DFT results

PET-OMAD-S (machine-learned potential) predicts that trigonal ordered In₀.₅Al₁.₅NAs (No. 156) has a formation energy of -0.31 eV per atom.
MACE-MPA-0+D3(BJ) (machine-learned potential) predicts that rhombohedral BiBaAsB₂O₇ (No. 146) has a formation energy of -2.24 eV per atom.
DFT-r2SCAN gives tetragonal CuY₃ (No. 123) a formation energy of -0.08 eV per atom.
DFT-r2SCAN gives orthorhombic GaZn₃Mn₄Ge₄ (No. 38) a formation energy of -0.08 eV per atom.
optB88-vdW gives trigonal ordered SnS₁.₂₅Te₀.₇₅ (No. 156) (remark: doubtful: it includes the strain energy of another functional's geometry) a formation energy of -0.32 eV per atom.
PBEsol+D3(BJ) predicts that SrS3 (Aea2) has a formation energy of -1.38 eV per atom.
DFT-PBEsol gives orthorhombic Nb₂W₂CN₃ (No. 38) a formation energy of -0.83 eV per atom.
DFT-r2SCAN predicts that rhombohedral Zn₂RbBO₃Br₂ (No. 155) has a formation energy of -1.96 eV per atom.
DFT-PBEsol predicts that tetragonal Al₄Ni₅Ta (No. 123) has a formation energy of -0.58 eV per atom.
rVV10 predicts that monoclinic Pt₂WS₆ (No. 12) has a formation energy of -0.39 eV per atom.
N12 predicts that tetragonal Cs₂GeCl₅I (No. 107) has a formation energy of -1.28 eV per atom.
mBEEF predicts that Rh2CdIn3 (Fmmm) has a formation energy of -0.41 eV per atom.
DFT-r2SCAN gives Zr2AuCu (Cmmm) a formation energy of -0.29 eV per atom.
DFT-PBEsol gives PbGe9 (Cm) a formation energy of 0.08 eV per atom.
MS-PBEl gives monoclinic WTa₂O₈ (No. 8) a formation energy of -2.46 eV per atom.
SCAN+rVV10 predicts that rhombohedral ZnSiSe₃ (No. 148) has a formation energy of -0.41 eV per atom.